Calculated properties

HfSiC2 (P3m1, no. 156) was studied in PBEsol, where its calculated VBM–CBM gap equals 0.64 eV.
NiSiC (F-43m) was studied in PBEsol, where its ΔEf equals 0.79 eV atom⁻¹.
Within PBE, SnGe (Imm2, no. 44) is found to have a mean atomic volume of 30.1 A^3/atom.
K2SrCdSb2 (Pmc21) was studied in r2SCAN, where its min. optical phonon freq. at Γ (imag. as negative) equals 49.21 cm^-1.
TaTiO4 (P-421m, no. 113) (-0.75% (001) biaxial strain) was studied in r2SCAN, where its mean atomic volume equals 11.3 A^3/atom.
Within PBE, Lu2Ge2O5 (P-3m1, no. 164) (external pressure of 4.5 GPa) (remark: doubtful) is found to have a unit cell dimension c of 12.46 Å, a mass per unit volume of 7.791 g cm⁻³ and a volume change of -10.51 %.
Heusler Pd2MnGe (Fm-3m, no. 225) (+1.5% (001) biaxial strain) was studied in PBEsol, where its DOS within ~0.2 eV of EF equals 0.514 states/eV per atom, its avg. Fermi velocity vF equals 5.415 10⁵ m/s, its spin polarisation near the Fermi level equals -12.46 %, its largest on-site spin moment equals 3.764 μ_B, its E(ε) − E(0) equals 0.201 meV/atom and its ⟨σ∥⟩ (tension positive) equals 0.352 GPa.
Within WC, NbW3Se6Te2 (Pm) (+1.6% uniaxial strain along [010], other dimensions held) (remark: doubtful) is found to have a DOS within ~0.4 eV of EF of 0.273 states/eV per atom.